{"compound": "HfZrO4", "space_group": "Pc", "system": "La on Zr's site, polar orthorhombic phase, Hf and Zr in alternate (001) planes, charge +1, spin 1, about C1 symmetry", "method": "PBEsol on HSE06 geometries", "remark": "a lower, rearranged state exists; the defect's images may have set the spin's place", "total spin population on the Hf atoms [electrons]": -0.01, "total spin population on the La atoms [electrons]": 0.05, "total spin population on the O atoms [electrons]": 1.99, "total spin population on the Zr atoms [electrons]": -0.03}
{"compound": "m-hafnia", "system": "Ta on the Hf site (TaHf), spin-1/2 center with charge 0 and roughly C1 symmetry", "method": "DFT-HSE06", "total spin population on the Hf atoms [electrons]": 0.07, "total spin population on the O atoms [electrons]": 0.24, "total spin population on the Ta atoms [electrons]": 0.69}